| formula | space group | case | theory | remark | result |
|---|---|---|---|---|---|
| SiO2 on fully strained Si0.75Ge0.25(110) (a∥ = a_Si) | - | Si dangling bond (backed by three Si, a centre of the Pb family) near the interface, 0.9 Å into the Si0.75Ge0.25 from interface 1, total charge 0, reaction: Si-H + H′2 → Si-H′ + HH′ | RPBE | one path at one site in one model; the same calculation in HSE06 missed its lab check | E(initial) w.r.t. isolated passivated site (q = 0) + gas-phase H2 0.30 eV; E(TS) w.r.t. isolated passivated site (q = 0) + gas-phase H2 2.83 eV; final-state energy minus the summed energies of the separate neutral passivated site and gas-phase H2 molecule 0.34 eV |
| B-Ta2O5 | #15 | bromine replacing oxygen, on the 4e site with 2 Ta neighbours at a mean 1.91 Å | r2SCAN with HSE06 band edges | a further charge may be stable; this method missed its lab check | most positive thermodynamically stable charge state 7 e |
| amorphous Ga-Zn-O with Ga:Zn = 1:2 | - | Zn atom (bonded to 4 O at 1.93 to 2.05 Å), defect-free, quenched sample 3 | r2SCAN with semicore states | such values missed their lab check; a learned potential made the glass | ⁶⁷Zn C_Q 40.9 MHz |
| amorphous Ga2O3 | - | O atom (bonded to 3 Ga; 3.39 Å from the defect) at interstitial H (charge +1; as a hydroxyl; nearest metals Ga at 2.4 Å, Ga at 2.5 Å, Ga at 2.7 Å, Ga at 3.0 Å and Ga at 3.5 Å) | r2SCAN | not checked against measurements; a learned potential made the glass; includes a lasting rearrangement of the glass; without the cell's charged background, about 0.2 eV higher per unit of positive charge; with the core hole its sign may differ | ΔEB(O 1s, initial state) with respect to the pristine-film O average 0.17 eV; initial-state contribution to the O 1s binding energy shift, referenced to the same atom with no defect present 0.02 eV |
| amorphous In-Zn oxide (In:Zn = 1:2) | - | Zn atom (bonded to 4 O at 1.95 to 2.01 Å), defect-free, quenched sample 3 | r2SCAN with semicore states | such values missed their lab check; a learned potential made the glass | ⁶⁷Zn C_Q 19.0 MHz |
| GaP (F-43m) with S on 3.12% of the P sites (7.7×10²⁰ cm⁻³) | - | periodic array of neutral dopants, at the undoped r2SCAN lattice, no spin-orbit coupling | LAK on r2SCAN geometries | the same calculation in HSE06 missed its lab check | calculated shift in bandgap energy from the undoped to the doped crystal (host-like band edges) 0.009 eV |
| bimolecular gas-phase insertion step SiCl2 + Pt(CH3)2(CO)2 → Pt(SiCl2CH3)(CH3)(CO)2 | - | - | PBE0-D3(BJ)//ωB97X-D3(BJ) | the same calculation in ωB97M-V missed its lab check on transition metals' reaction enthalpies | ΔHr(T = 298 K) -257.6 kJ/mol |
| GeO2 film on the Ge(001) substrate | - | O atom (bonded to 2 Ge at 1.75 to 1.87 Å with an angle of 106°; 2.2 Å from the defect's centre; 2.0 Å into the amorphous GeO2 from the interface) at interstitial H (charge -1; 0.1 Å into the amorphous GeO2 from the interface) in a stack | r2SCAN ΔSCF on HSE06 geometries | atoms' shifts narrowly missed their lab check; one small model of the interface; includes a wider rearrangement of the stack; atoms move off their sites | ΔEB(O 1s) relative to the same atom in the defect-free system -1.04 eV |
| adlayer of chd on Rh(100) | - | 1.82 nm² cell, chd: 1,3-cyclohexadiene | r2SCAN+rVV10//rev-vdW-DF2 | not checked against measurements; a forced packing, past saturation | average binding energy per adsorbate at 3.3 per nm², with negative meaning bound -2.00 eV |
| Ge(111), with one H on each top Ge atom, after replacing 7.2 H per nm² by Cl | - | removal of one surface atom as GeCl2(g), 1.25 nm² cell | RPBE//r2SCAN+rVV10 | not checked against measurements; an upper bound | removal energy at the easiest site found, with any ligands taken from the surface 1.58 eV |
| the first intermediate in the aqueous cleavage of the In-P bond of In(OH)2(H2O)-PH2 (a cluster model of InP) by HF | - | 4 further explicit waters, etchant at 1 mol/L, a path on which the metal first binds the new group; at this point: with the bond whole and no new group other than water on the metal | ωB97M-V/SMD//B3LYP-D4 | - | WBI of the In–P bond to the leaving group 0.45; charge of the central In in Knizia's intrinsic atomic orbital scheme 1.48 e; charge of the departing P atom in the intrinsic atomic orbital basis 0.20 e |
| (101) face of α-cristobalite (SiO2) bearing 4.9 single silanols (≡Si–OH) per square nanometre | - | reaction OH* + NH3 → NH2* + H2O (surface group's replacement), 1.63 nm² cell | r2SCAN+rVV10 | - | ZPE contribution to Ea (from the adsorbed state) -0.01 eV; ZPE correction to the TS energy (relative to separated reactants) 0.08 eV; zero-point correction to the adsorption energy of the unreacted molecule 0.09 eV; ΔZPE (separated reactants → separated products) -0.02 eV |
| gas-phase oxidative addition Mo(EtCp)2 + NH3 → MoH(EtCp)2(NH2) | - | - | ωB97M-V//ωB97X-D3(BJ) | this method missed its lab check on transition metals' reaction enthalpies | ΔHr(T = 298 K) -39.1 kJ/mol; Gibbs free energy of reaction at 100 °C and 1 bar 27.7 kJ/mol; Gibbs free energy of reaction at 200 °C and 1 bar 45.3 kJ/mol; Gibbs free energy of reaction at 300 °C and 1 bar 62.7 kJ/mol; Gibbs free energy of reaction at 400 °C and 1 bar 79.8 kJ/mol |
| Ti-O bond breaking by HF2⁻(aq) in TiO2 modeled as a Ti(OH)3-OTi(OH)3 cluster | - | 3 further explicit waters, etchant at 1 mol/L, a path on which the metal first binds the new group | LC-ωPBE-D3(BJ)/SMD//B3LYP-D4 | this method missed its lab check; includes the metal's uptake of water; the metal may hold too few waters; forms with a further bridge, which can be much lower, were left out | Gibbs energy of activation Δ‡G for TS1 measured from the isolated reactants (formation of the Ti-F bond, 25 °C) 17.1 kJ/mol; ΔG(separated reactants → transition state 2) for forming the Ti–F bond at 25 °C -11.3 kJ/mol; Gibbs free energy of TS3 (Ti-O bond cleavage) relative to the separated reactants at 25 °C -15.3 kJ/mol |
| Ga1 In1 O4 Zn1 | #10 | defect pair of a vacancy on the indium sublattice and a hydrogen interstitial defect, with its cations ordered, on the In site with 6 O neighbours at a mean 2.19 Å, net spin 1 μB at charge -1 and 0 μB at charge -2 | DD-r2SCAN + one-dimensional multiphonon theory with HSE06 coupling | such values missed their lab check badly, and real capture can be far faster | electron capture cross-section σn at 300 K via direct multiphonon emission, defect charge q = -1 before capture 5.1e-19 cm² |
| alpha-Al2O3 | R-3c | Hf on Al's site next to a vacancy of Al, in its lowest form at each charge | DD-r2SCAN | not checked against measurements | V_rel (q = 0) 12.8 Å3 |
| Na interstitial in a-TaN | - | relaxed from the largest voids, mean over sites | RPBE on r2SCAN geometries | the same calculation in r2SCAN missed its lab check; a learned potential made the glass; an estimate, as the glass settled further at some sites; single hops understate the barrier to diffusion | saddle-point energy of the lowest-barrier hop relative to bulk Na 2.88 eV |
| O4 Si1 Zr1 | #141 | boron replacing oxygen | DD-RSH-CAM | the carriers may be the host's own; a charge may not be stable | ε(2-/3-) − Ev 6.92 eV; Ec − ε(2-/3-) 1.07 eV |
| the reaction H2O2* → 2 OH* on Mo(110) precovered with 2.3 (EtCp) per nm² | - | 1.75 nm² cell | harmonic transition-state theory on r2SCAN+rVV10//rev-vdW-DF2 | the same calculation in rev-vdW-DF2 missed its lab check on clean surfaces' barriers; an adsorbed state may be short-lived; no saddle, as the path falls straight to the products | log10 of the rate constant of the forward reaction in s⁻¹ at 200 °C 12.5; log10 of the rate constant of the forward reaction in s⁻¹ at 300 °C 12.4; log10 of the rate constant of the forward reaction in s⁻¹ at 400 °C 12.3 |
| gaseous Co(CO)2(NO)(py) | - | name: dicarbonyl(nitrosyl)(pyridine)cobalt | r2SCAN-D4//ωB97X-D3(BJ) | not checked against measurements; an electronic state is unsure | VDE (fragmented anion, loosely held together) 2.56 eV |
| polar o-HfO2 with 18.8% of the cations replaced by Eu and 4.69% of the O sites left vacant as compensation | - | stress-free, one quasi-random Hf26Eu6O61 cell, single domain, axis 1 the long one and 3 along the polarization as counted from fluorite | LDA | not checked against measurements; the polar phase is strongly distorted; a more distorted form of the stress-free polar phase is lower; functionals disagree widely | d33 -4.5 pm/V; d33,f of a substrate-clamped film along the c axis -3.76 pm/V |
| RhAl | Pm-3m | S trapped at a vacancy of Al, S next to 8 Rh and 5 Al, including the vacancy's formation, S taken from S2 gas, removed Al referred to the pure element | r2SCAN | not checked against measurements | heat of solution without zero-point correction 3.72 eV; zero-point-corrected energy of solution ΔE_sol 3.73 eV |
| bare Ru(0001) | - | O atom (bonded to C, and to Ru of the surface; one of 3 alike) of intact adsorbed Cr(CO)6, coverage 0.99 per nm² | PBEsol ΔSCF on r2SCAN+rVV10 geometries | its lab check passed, but had no case like this; at best metastable, as a reacted form is lower | O 1s core-level binding energy relative to EF (calibrated against one experimental peak) 530.98 eV |
| the reactant complex of the gas-phase protolysis Cu(P(CH3)3)(acac) + N2H4 → Cu(P(CH3)3)(NH2NH) + Hacac | - | singlet; Hacac: acetylacetone (enol), acac: acetylacetonate | ωB97X-D3(BJ) | - | Cu–O separation for the bond that undergoes scission in the reaction 2.05 angstrom; Mayer bond order of the Cu–O bond broken in the reaction 0.60; H–N separation for the bond that undergoes scission in the reaction 1.02 angstrom; Mayer bond order of the H–N bond broken in the reaction 0.99; d(Cu–N) for the bond formed by the reaction 2.16 angstrom; MBO(Cu–N) for the bond formed during the reaction 0.29 |
| HfO2(-111) (monoclinic, hydroxylated, terminal OH 2.3/nm², bridging OH 2.3/nm²) | - | band of the Hf-O stretch of OH bonded to two Hf (the lower in wavenumber of 2 such; one mode per cell) at the reacting site after the step O-H* + HfBr4 → O-HfBr3* + HBr, 1.3 nm² cell | r2SCAN+rVV10 | such values missed their lab check in r2SCAN+rVV10; the product may have lower forms; less sure, as it couples to atoms that were held | harmonic vibrational frequency 437 1/cm; harmonic freq. (deuterated, H → D) 423 1/cm |
| gas-phase oxidative addition Ir(MeCp) + Cl2 → Ir(MeCp)Cl2 | - | - | ωB97X-D3(BJ) | - | q_Hirshfeld(Ir) in the first reactant 0.03 e; second-reactant Cl-Cl bond length for the bond that reacts 1.98 angstrom; Mayer bond order for the Cl-Cl bond of the second reactant that undergoes reaction 1.10; q(Cl) (Hirshfeld, reacting atom of reactant 2) 0 e |
| the reactant complex of the gas-phase ligand exchange RuCl4 + SiH(CH3)3 → RuHCl3 + SiCl(CH3)3 | - | singlet | ωB97M-V//ωB97X-D3(BJ) | not checked against measurements; a ground state's spin is unsure | H_rel (298 K, separated reactants as zero) -45.5 kJ/mol |
| wurtzite AlN | - | defect pair of hafnium replacing aluminum and hafnium replacing aluminum, charge -2, atom: N with 2 Al at 1.76 to 1.83 Å and 2 Hf at 2.10 Å, 2.1 Å from the defect | r2SCAN ΔSCF | such values missed their lab check | EB(N 1s) − EB(N 1s, perfect crystal) -2.37 eV; initial-state contribution to the N 1s core-level shift relative to the perfect crystal -1.98 eV; final-state relaxation contribution to the N 1s BE shift from the perfect-lattice value -0.39 eV |
| the reaction Ir(CH2CHCHCH2)(Cp)* + O* → Ir(CH2CHCCH2)(Cp)* + OH* on Ir(211) precovered with 7.7 O per nm² | - | 1.82 nm² cell | r2SCAN+rVV10//rev-vdW-DF2 | the same calculation in rev-vdW-DF2 missed its lab check on clean surfaces' barriers; the clean surface's cell may differ in width | ETS(covered) − ETS(clean), both relative to the gas phase 2.77 eV |
| amorphous In-Ga oxide (In:Ga = 3:1) | - | O atom (bonded to 4 In; 2.67 Å from the defect) (the lower in coupling of 2 such) at an O vacancy holding two H (charge 0; as two H on metals; the missing O was bonded to 3 In and 1 Ga; nearest metals In at 2.1 Å, Ga at 2.2 Å, In at 2.3 Å, In at 2.4 Å and In at 3.3 Å) | r2SCAN | such values missed their lab check; a learned potential made the glass | oxygen-17 quadrupolar coupling C_Q 2.16 MHz; electric field gradient asymmetry parameter 0.76 |
| gas-phase ligand-exchange reaction ZrCl4 + GeH4 → ZrHCl3 + GeH3Cl | - | - | ωB97X-D3(BJ) | - | entropy of reaction at 298 K and 1 bar 28.4 J/(mol K); vibrational zero-point term in ΔrH -0.8 kJ/mol |
| AlHCl on the Al/Cu-terminated (101) facet of the θ phase of CuAl2 | - | - | RPBE//rev-vdW-DF2 | the same calculation in rev-vdW-DF2 missed its lab check | formation energy referenced to solid aluminum and HCl gas -1.26 eV |